1. MoO2(C2H5)I(ads) → MoO2I(ads) + C2H5(ads) on Mo(110): rev-vdW-DF2 transition-state Mo–C bond length for the bond being broken 3.23 angstrom, absolute value of the transition-state imaginary frequency, frozen slab 24 1/cm, Bader charge on the adsorbate in the transition state (net) -2.31 e, ZPE difference between transition state and initial state -0.03 eV